Computed values

Pb_{As} in lautite (CuAsS) (No. 62) (substituted fraction x = 1/16) was studied in r2SCAN+SOC, where its density of states within about 0.4 eV of the Fermi level equals 0.154 states/eV per atom.

Within SG4, Ni_{Rh} in tetragonal Ba₂RuRhGe₂ (No. 115) (substituted fraction x = 1/4) is found to have a density of states within about 0.4 eV of the Fermi level of 0.623 states/eV per atom.

A neutral Pd vacancy (site 1 of 7) in Pt3Pd13 (Amm2) (32-atom cell) was studied in HSE12, where its density of states within about 0.4 eV of the Fermi level equals 0.963 states/eV per atom.

Within HSE06, Al substituting for Ir in Cr3Ir (Pm-3n) (1 in 8) is found to have a density of states within about 0.4 eV of the Fermi level of 0.736 states/eV per atom.